Calculated properties

| Compound | Symmetry | System | Functional | Electronic density of states near the Fermi level (within about 0.4 eV) [states/eV per atom] |
|---|---|---|---|---|
| Hf$_{2}$GeSb | R3m | neutral Ge-site vacancy, 28-atom cell | HISS | 0.385 |
| YPtPdIn | P-3m1 | neutral Pt vacancy, 32-atom cell | MGGAC | 0.528 |
| Cr$_{3}$WMo$_{2}$C$_{6}$ | P3m1 | neutral C-site vacancy (site 4 of 6), 48-atom cell | HSE06 | 0.219 |
| ZrWO$_{4}$ | I4$_{1}$/amd | neutral Zr-on-W antisite defect, 24-atom cell | HSE06 | 0.232 |